Q: What does PBEsol+DMFT give for Cu3PdPt (space group Imm2, No. 44)?
A: The largest lasting magnetic moment of any d shell in the paramagnetic regime is 0.024 μ_B, the maximum instantaneous local moment of a d shell is 0.659 μ_B and the mass enhancement m*/m is 1.011.

Task: estimate the PBEsol+DMFT result for Mg7MnO8 (space group P4/mmm, No. 123) (+1% [110] uniaxial strain).
Answer: largest lasting magnetic moment of any d shell in the paramagnetic regime 4.818 μ_B and maximum instantaneous local moment of a d shell 4.836 μ_B

Q: What does PBEsol+DMFT give for CoIn2O6Sr2 (space group C2/m, No. 12)?
A: The largest lasting magnetic moment of any d shell in the paramagnetic regime is 2.846 μ_B and the maximum instantaneous local moment of a d shell is 2.877 μ_B.

Q: What does PBEsol+DMFT give for AlHfTi6 (space group P-6m2, No. 187)?
A: The largest lasting magnetic moment of any d shell in the paramagnetic regime is 0.164 μ_B, the maximum instantaneous local moment of a d shell is 1.674 μ_B and the mass enhancement m*/m is 1.198.

Task: estimate the PBEsol+DMFT result for Cr3Se4 (space group P-1, No. 2).
Answer: largest lasting magnetic moment of any d shell in the paramagnetic regime 3.350 μ_B and maximum instantaneous local moment of a d shell 3.583 μ_B

Q: What does PBEsol+DMFT give for La2O2PdSb2Zn (space group P-4m2, No. 115) (fixed La2PdZnAs2O2 cell)?
A: The largest lasting magnetic moment of any d shell in the paramagnetic regime is 0.021 μ_B, the maximum instantaneous local moment of a d shell is 0.687 μ_B and the mass enhancement m*/m is 1.010.

Task: estimate the PBEsol+DMFT result for Co2Fe2Ni3 (space group Cm, No. 8).
Answer: largest lasting magnetic moment of any d shell in the paramagnetic regime 2.209 μ_B and maximum instantaneous local moment of a d shell 2.573 μ_B

Task: estimate the PBEsol+DMFT result for As3Fe5Sb (space group Imm2, No. 44).
Answer: largest lasting magnetic moment of any d shell in the paramagnetic regime 1.415 μ_B, maximum instantaneous local moment of a d shell 2.133 μ_B and mass enhancement m*/m 2.462

Task: estimate the PBEsol+DMFT result for TaNbN2 (space group Pc).
Answer: largest lasting magnetic moment of any d shell in the paramagnetic regime 0.015 μ_B and maximum instantaneous local moment of a d shell 1.568 μ_B

Task: estimate the PBEsol+DMFT result for Fe5Si7 (space group I4mm, No. 107) (-3% (001) biaxial strain, out-of-plane dimension fixed).
Answer: largest lasting magnetic moment of any d shell in the paramagnetic regime 0.310 μ_B, maximum instantaneous local moment of a d shell 1.628 μ_B and mass enhancement m*/m 1.394

Q: What does PBEsol+DMFT give for Mn2NiSi (space group I4/mmm, No. 139)?
A: The largest lasting magnetic moment of any d shell in the paramagnetic regime is 2.785 μ_B and the maximum instantaneous local moment of a d shell is 3.119 μ_B.

Q: What does PBEsol+DMFT give for FeMgMnV (space group P-43m, No. 215)?
A: The largest lasting magnetic moment of any d shell in the paramagnetic regime is 2.771 μ_B and the maximum instantaneous local moment of a d shell is 3.134 μ_B.